Calculated properties

bare α-quartz SiO2(0001), closed by siloxane bridges, reaction HfCl4 → HfCl3* + Cl* (dissociative adsorption), 1.44 nm² cell by r2SCAN+rVV10 (remark: this method missed its lab check on barriers; a lower path may exist; may be largely strain; the saddle may be that of another motion) => activation barrier (from the adsorbed state) 4.04 eV, transition-state energy (relative to the separated reactants) 3.64 eV, reverse barrier 0.56 eV, overall barrier (largest rise from any state to a later one) 4.04 eV
Si(111):F with one F per top Si, etch step (*Si)3Si• + C2F6(g) → (*Si)3SiF + CF3(CF2)(g) (the dangling bond taking F from C2F6), 1.15 nm² cell by rev-vdW-DF2//r2SCAN+rVV10 (remark: r2SCAN+rVV10 missed its lab check on barriers; semilocal DFT tends to lower or remove radicals' barriers) => activation barrier (from the adsorbed state) 0.80 eV, transition-state energy (relative to the separated reactants) 0.60 eV, reverse barrier (from the adsorbed products) 1.08 eV, overall barrier (largest rise from any state to a later one, desorption included) 0.80 eV